Computed values

Formula	Space group	System	Method	Remark	Result
orthorhombic GeSiO4	C2221	(110) facet, 15.2 Å thick film	DFT-PBE	-	electron affinity (EA) 4.13 eV
rhombohedral Sb2Se2Te	R-3m	ultrathin sheet, 2 ML	WC	-	electron band mass 0.09 m0
rhombohedral Fe2O3 (diiron trioxide)	R-3c	(10-11) facet, 5.8 Å thick film	DFT-PBEsol	-	spin polarization near the Fermi level -47.05 %; maximum site-projected spin moment 2.090 μ_B
trigonal PtCuGaAs	P3m1	(11-20) facet, 7.6 Å thick film	DFT-PBEsol	-	N(E) within ~0.2 eV of EF 0.421 states/eV per atom
rhombohedral PbMgSeTe	R3m	Mg(i)^{0}, pure-element reservoirs, 28-atom supercell	DFT-PBEsol	-	defect formation energy 1.36 eV
trigonal GaAlN2	P3m1	(11-20) facet, 7.9 Å thick film	MACE-MPA-0+D3(BJ) (machine-learned potential)	-	γ_surf 2.23 J m-2
orthorhombic YAlO3 (yttrium monoaluminate)	Imma	Al(Y)^{0}, pure-element reservoirs, 40-atom supercell	TPSS	doubtful: it includes the strain energy of another functional's geometry	defect formation energy 3.66 eV
Mg2ZnCd3SSe5	P3m1	-	DFT-PBE	-	atomic volume 27.2 Å^3/atom
orthorhombic WMoTe4	Pmn21	ultrathin sheet, 1 layer thick	DFT (LDA)	-	calculated band gap 0.00 eV
Ti5CN4	R-3m	neutral N-on-C antisite, 40-atom cell, from the pure elements	PET-MAD-S 1.6 (machine-learned potential)	-	defect formation energy -1.78 eV
orthorhombic zinc(II) chloride	-	-	HSE06@PBE	-	calculated band gap 5.61 eV
orthorhombic AgCuS (copper silver sulfide)	Cmcm	S(Ag)^{0}, 24-site supercell	DFT (r2SCAN)	-	largest atomic shift in the host crystal 0.553 Å
TaNbN	P31m	C substituting for N (site 2 of 2), 1 in 9	DFT (r2SCAN)	-	length of lattice vector a 5.312 Å; c-axis length 4.955 Å; average bond length at the dopant site (6 nearest neighbors) 2.162 Å; volumetric strain based on volume per atom 0.411 %
orthorhombic In4PAs2Sb	Pmm2	V(Sb)^{0}, 32-site supercell	PBEsol0	-	calculated highest occupied to lowest unoccupied eigenvalue gap 1.005 eV; maximum site-projected spin moment 0.044 μ_B
orthorhombic RuSeTe	Pmn21	-	hybrid DFT (HSE06)	-	calculated band gap 1.33 eV
orthorhombic Ta2NbCN2	Amm2	(010) facet, 9.2 Å thick film	DFT-PBEsol	-	work function 4.55 eV